With DFT-r2SCAN, we obtain for an O atom (bonded to 2 In, 1 Ga and 1 Zn at 1.83 to 2.21 Å) in amorphous phase of InGaZnO$_4$ (270 K/ps quench) (melt-quench model no. 1, without defects) (remark: such values missed their lab check; a learned potential made the glass) an electric quadrupole coupling constant C_Q of the O-17 nucleus of -2.66 MHz and a quadrupolar asymmetry parameter η$_Q$ of 0.31.